Simulation summary

Q: What does transition-state theory on optB88-vdW//r²SCAN+rVV10 give for (2,4-dimethylpentadienyl)(ethylcyclopentadienyl)ruthenium adsorbed on a full inhibitor layer of 3-hexyne (bound by hexyne → C6H9* + ½ H2; 3.2 per nm²) on bare ruthenium(0001) (A = 1.57 nm² per cell) (remark: not checked against measurements; with estimated vibrations)?
A: The log10 of the rate constant of molecular desorption in s⁻¹ (150 °C) is 9.7, the log10 of the rate constant of molecular desorption in s⁻¹ (250 °C) is 11.5 and the log10 of the rate constant of molecular desorption in s⁻¹ (350 °C) is 12.7.

Q: What does B2GP-PLYP-D3(BJ)//ωB97X-D3(BJ) give for gaseous AlH2(OH) (name: dihydrido(hydroxo)aluminium) (remark: not checked against measurements; the ion is at best metastable)?
A: The adiabatic electron affinity is -0.02 eV and the anion vertical detachment energy is 0.74 eV.

Task: estimate the DD-RSH-CAM result for interstitial C in wurtzite ZnO (P63mc) (remark: a lower state may be missing; a further charge may be stable; this method missed its lab check).
Answer: highest stable charge 4 e and lowest stable charge 0.00 e

Task: estimate the rev-vdW-DF2 result for SiH$_2$OC(CH$_3$)(CHC(CH$_3$)(O))* → acac* + SiH$_2$* on the Ru/Si-terminated (110) surface of CsCl-type RuSi (acac: acetylacetonate) (remark: this method missed its lab check).
Answer: activation barrier from the adsorbed reactant 1.04 eV

Task: estimate the ωB97X-D3(BJ) result for the gas-phase reaction HfI4 + HOSiH2OSiH2OH → Hf(OSiH2OSiH2OH)I3 + HI (second reactant: a molecular model of a pair of neighbouring silanols; surface modeled: silica).
Answer: H-O Mayer bond order (longer reacting bond in the second reactant) 0.93

Task: estimate the r²SCAN+rVV10 result for single Na atom on a freestanding h-BN sheet, one layer thick, with a divacancy (adsorbed state, 70-atom supercell of the sheet).
Answer: highest filled level relative to the vacuum (on the atom's side) -5.04 eV and lowest empty level relative to the vacuum (on the atom's side) -3.29 eV

Q: What does HSE06 on r²SCAN geometries (VASP) give for the As vacancy at the intrinsic stacking fault on (111) in InAs (F$\bar{4}$3m, cubic) (+1 charge state, referenced to the corresponding bulk site on the energetically favored side of the polar fault) (remark: not checked against measurements; uncertain by about 0.005 eV from the potential step across the fault)?
A: The site energy (0.4 Å from the fault's middle towards the anion face, in hexagonal stacking) is -0.022 eV and the site energy (3.1 Å from the fault's middle towards the cation face, in hexagonal stacking) is -0.026 eV.

Q: What does PBEsol ΔSCF on r²SCAN+rVV10 geometries give for a Cl atom (bonded to B; accepting an H bond from O) of intact adsorbed BCl3 on HfO$_2$($\bar{1}$11) (monoclinic, hydroxylated, 2.3 terminal OH nm⁻² + 2.3 bridging OH nm⁻²) (adsorption density 0.76 nm⁻²) (remark: its lab check passed, but had no case like this; a bond of the surface opens)?
A: The core-level Cl 2p3/2 binding energy (from the vacuum level of the adsorbate-free surface, calibrated to one measured line) is 204.33 eV.

Task: estimate the PBE0-D3(BJ)//ωB97X-D3(BJ) result for the loss of Br⁻ from TaOBr$_2$ on gas-phase electron attachment to leave neutral TaOBr (remark: not checked against measurements; a ground state's spin is unsure).
Answer: thermochemical threshold energy at 0 K 1.28 eV

Task: estimate the r²SCAN-D4//ωB97X-D3(BJ) result for gaseous AuMe(CNMe) (name: methyl(methyl isocyanide)gold) (remark: not checked against measurements).
Answer: vertical ionization energy 8.53 eV, adiabatic ionization energy 8.34 eV, adiabatic electron affinity 0.22 eV and anion vertical detachment energy 1.15 eV

Task: estimate the DFT (PBEsol) result for anatase-phase TiO$_2$ in which tin replaces 1 of the titanium atoms in 8 formula units ((101) film at +2% biaxial strain, space group Cm, the ideal anatase cell's axes, single domain at 0 K and fixed strain) (remark: the same calculation in r2SCAN+rVV10 missed its lab check).
Answer: permittivity between fields of ±1 MV/cm (normal to the film) 46.1, polarization induced by 1 MV/cm (normal to the film, in the stiffer sense) 3.96 μC/cm² and energy density stored at 1 MV/cm (normal to the film, in the stiffer sense) 1.96 J/cm³

Q: What does rev-vdW-DF2 give for the reaction CH2CNCH2* → CH2CNCH* + H* on Al-terminated RuAl(100) (remark: the barrier may be too low, as DFT didn't follow the whole path)?
A: The C-H distance in the transition state (breaking bond) is 1.73 Å, the magnitude of the transition state's imaginary frequency (rigid slab) is 461 cm-1, the net Bader charge on the adsorbate in the transition state is -2.55 e and the zero-point correction to the forward barrier is -0.23 eV.

Task: estimate the optB88-vdW//rev-vdW-DF2 result for CdCl2-type CoCl$_2$ (remark: open d shells are described poorly without a U; only collinear orders in a small cell were searched).
Answer: net magnetic moment per formula unit 0.00 μB and largest atomic moment 2.51 μB
Experiment gives CoCl2 (R-3m) an ordered moment of 3.1 μB (rhombohedral, for Co, neutron diffraction).

Q: What does PBE0-D3(BJ)//ωB97X-D3(BJ) give for the gas-phase dissociative ionization e⁻ + SbF2Cl → SbFCl⁺ + F + 2 e⁻ (remark: not checked against measurements)?
A: The thermochemical threshold energy at 0 K is 13.14 eV.

Task: estimate the r²SCAN on r²SCAN+rVV10 geometries result for a Hf atom (in C6H18HfN3; bonded to 3 N, and to 3 O of the surface) of the adsorbed product of the step O-H* + Hf(NMe2)4 → O-Hf(NMe2)3* + HNMe2 on hydroxylated (0001) slab of hexagonal La$_2$O$_3$ (OH coverage: 10.0 nm⁻²) (adsorption density 0.83 nm⁻²) (remark: one of several forms of this termination; the surface is metastable, as it has a lower form; the product may have lower forms).
Answer: Bader charge of Hf (ground state) 2.51 e

Q: What does rev-vdW-DF2//r²SCAN+rVV10 give for the reaction Hf(NMe2)4 → C8H23HfN4* + H* (by C-H scission; Hf(NMe2)4 = tetrakis(dimethylamido)hafnium) at a full inhibitor layer of butanal (bound by butanal → C4H7O* + ½ H2; 5.9 per nm²) on bare molybdenum(110) (A = 1.54 nm² per cell) (remark: not checked against measurements; a product has no bond to the surface, and might desorb)?
A: The reaction energy (from the separated reactants to the adsorbed products) is 0.71 eV.